Simulation summary

Formula & Symmetry & System & Theory & Density of states within about 0.4 eV of the Fermi energy [states/eV per atom] \\
\hline
monoclinic Ba3Sr3Pb2SbGe3 & C2, no. 5 & (010) biaxial strain, ε = -1% & WC & 0.508 \\